First-principles data

formula  system  theory  remark  result
amorphous In-Ga-Zn oxide (In:Ga:Zn = 2:2:1)  O atom (bonded to 1 In and 3 Ga; 3.90 Å from the defect) at interstitial H (charge -1; as a hydroxyl; nearest metals Zn at 2.5 Å, In at 2.7 Å, In at 2.8 Å, Ga at 2.9 Å and Zn at 2.9 Å)  HSE06 on r2SCAN geometries  such values missed their lab check; a learned potential made the glass; it may ionize in a larger cell; metals trap two of the electrons, and in HSE06 such forms are almost never as stable as charge +1; includes a lasting rearrangement of the glass  C_Q(¹⁷O) 2.27 MHz
Ga-Zn-O in the amorphous phase (Ga:Zn at. ratio 1:1)  O atom (bonded to 1 Ga and 2 Zn; 2.67 Å from the defect) at interstitial H (charge -1; as H on metal; nearest metals Zn at 1.6 Å, Zn at 1.9 Å, Ga at 2.2 Å, Ga at 3.0 Å and Ga at 3.1 Å)  r²SCAN  such values missed their lab check; a learned potential made the glass; usually not the lowest form at this charge  C_Q(¹⁷O) 5.55 MHz; η_Q 0.38
amorphous In-Ga-Zn-O (In:Ga:Zn = 1:1:4)  O atom (bonded to 1 In, 1 Ga and 2 Zn; 2.83 Å from the defect) at interstitial H (charge +1; as a hydroxyl; nearest metals Zn at 2.5 Å, Zn at 2.5 Å, In at 2.6 Å, Zn at 2.7 Å and In at 2.7 Å)  r²SCAN  such values missed their lab check; a learned potential made the glass; includes a lasting rearrangement of the glass  C_Q(¹⁷O) 2.69 MHz; η_Q 0.28
In-Zn-O in the amorphous phase (In:Zn at. ratio 1:3)  O atom (bonded to 2 In and 2 Zn at 1.95 to 2.27 Å), defect-free, melt-quenched sample 1  r2SCAN with semicore states  such values missed their lab check; a learned potential made the glass  C_Q(¹⁷O) -2.51 MHz
In-Ga-O in the amorphous phase (In:Ga at. ratio 3:1)  O atom (bonded to 2 In and 1 Ga; 3.54 Å from the defect) at interstitial H (charge +1; as a hydroxyl; nearest metals In at 2.6 Å, In at 2.7 Å, In at 2.8 Å, In at 2.9 Å and In at 3.0 Å)  HSE06 on r2SCAN geometries  such values missed their lab check; a learned potential made the glass; includes a lasting rearrangement of the glass  C_Q(¹⁷O) 5.55 MHz
amorphous In-Ga-Zn-O (In:Ga:Zn = 3:1:1)  O atom (bonded to 3 In and 1 Ga; 3.27 Å from the defect) at interstitial H (charge -1; as H on metal; nearest metals Zn at 1.7 Å, In at 1.9 Å, Zn at 2.5 Å, Ga at 3.0 Å and In at 3.1 Å)  LAK on r2SCAN geometries  such values missed their lab check; a learned potential made the glass; usually not the lowest form at this charge; the sign means little, as η is near 1  C_Q(¹⁷O) -2.42 MHz
a-InGaZnO4 at a low density of 5.24 g/cm³  O atom (bonded to 2 In and 2 Zn; to 2 In and 1 Zn without the defect; 2.37 Å from the defect) at interstitial H (charge -1; as H on metal; nearest metals In at 1.8 Å, In at 1.9 Å, Zn at 2.6 Å, Ga at 2.8 Å and In at 3.4 Å)  LAK on r2SCAN geometries  such values missed their lab check; a learned potential made the glass; usually not the lowest form at this charge; includes a lasting rearrangement of the glass  C_Q(¹⁷O) -2.39 MHz
In-Ga-O in the amorphous phase (In:Ga at. ratio 1:1)  O atom (bonded to 2 In and 1 Ga; 3.15 Å from the defect) at an O vacancy (charge +2; the missing O was bonded to 2 In and 1 Ga; nearest metals In at 2.1 Å, In at 2.4 Å, Ga at 2.6 Å, Ga at 3.6 Å and In at 3.7 Å)  r²SCAN  such values missed their lab check; a learned potential made the glass; includes a lasting rearrangement of the glass  C_Q(¹⁷O) 5.37 MHz; η_Q 0.39
amorphous In-Ga-Zn oxide (In:Ga:Zn = 1:2:1)  O atom (bonded to 1 In and 2 Ga; 3.74 Å from the defect) at an O vacancy (charge +2; the missing O was bonded to 1 In and 2 Ga; nearest metals Ga at 2.0 Å, In at 2.4 Å, Ga at 2.6 Å, Zn at 2.6 Å and In at 3.2 Å)  LAK on r2SCAN geometries  such values missed their lab check; a learned potential made the glass; includes a lasting rearrangement of the glass  C_Q(¹⁷O) 5.60 MHz
amorphous In-Ga-Zn-O (In:Ga:Zn = 2:1:2)  O atom (bonded to 1 In, 1 Ga and 2 Zn; to 1 In, 1 Ga and 1 Zn without the defect; 2.96 Å from the defect) at interstitial H (charge -1; as H on metal; nearest metals Zn at 1.5 Å, Zn at 1.9 Å, Zn at 2.3 Å, In at 2.7 Å and Zn at 3.3 Å)  r²SCAN  such values missed their lab check; a learned potential made the glass; usually not the lowest form at this charge; includes a lasting rearrangement of the glass  C_Q(¹⁷O) 2.68 MHz; η_Q 0.71
amorphous In2O3  O atom (bonded to 3 In; 2.44 Å from the defect) at an O vacancy holding one H (charge +1; as H on metal; the missing O was bonded to 4 In; nearest metals In at 2.2 Å, In at 2.2 Å, In at 2.4 Å, In at 2.6 Å and In at 3.6 Å)  r²SCAN  such values missed their lab check; a learned potential made the glass; includes a lasting rearrangement of the glass  C_Q(¹⁷O) 6.11 MHz; η_Q 0.22
amorphous-phase Ga2O3  O atom (bonded to 3 Ga; 3.55 Å from the defect) at interstitial H (charge -1; as H on metal; nearest metals Ga at 1.6 Å, Ga at 2.3 Å, Ga at 2.6 Å, Ga at 2.7 Å and Ga at 3.1 Å)  HSE06 on r2SCAN geometries  such values missed their lab check; a learned potential made the glass; usually not the lowest form at this charge; includes a lasting rearrangement of the glass  C_Q(¹⁷O) 6.55 MHz
amorphous In-Ga-Zn-O (In:Ga:Zn = 1:3:2)  O atom (bonded to 2 Ga and 2 Zn at 1.86 to 2.11 Å), defect-free, melt-quenched sample 4  HSE06 on r2SCAN geometries  such values missed their lab check; a learned potential made the glass  C_Q(¹⁷O) -2.23 MHz
amorphous In-Ga-Zn-O (In:Ga:Zn = 2:1:1)  O atom (bonded to 2 In and 2 Zn; to 2 In and 1 Zn without the defect; 2.66 Å from the defect) at an O vacancy holding one H (charge -1; as H on metal; the missing O was bonded to 3 In and 1 Zn; nearest metals Ga at 1.6 Å, In at 1.7 Å, In at 2.4 Å, Zn at 3.0 Å and In at 3.6 Å)  HSE06 on r2SCAN geometries  such values missed their lab check; a learned potential made the glass; metals trap two of the electrons, and in HSE06 such forms are almost never as stable as charge +1  C_Q(¹⁷O) -3.05 MHz
amorphous In-Ga-Zn-O (In:Ga:Zn = 1:4:1)  O atom (bonded to 4 Ga; 2.81 Å from the defect) at an O vacancy holding two H (charge 0; as two H on metals; the missing O was bonded to 3 Ga; nearest metals Ga at 1.8 Å, Ga at 2.0 Å, Ga at 2.4 Å, Ga at 2.8 Å and Zn at 3.2 Å)  LAK on r2SCAN geometries  such values missed their lab check; a learned potential made the glass  C_Q(¹⁷O) 2.46 MHz
amorphous Ga-Zn oxide (Ga:Zn = 1:5)  O atom (bonded to 4 Zn at 1.93 to 2.02 Å) (the lower in coupling of 2 such), defect-free, quenched sample 2  LAK on r2SCAN geometries  such values missed their lab check; a learned potential made the glass; the sign means little, as η is near 1  C_Q(¹⁷O) -1.74 MHz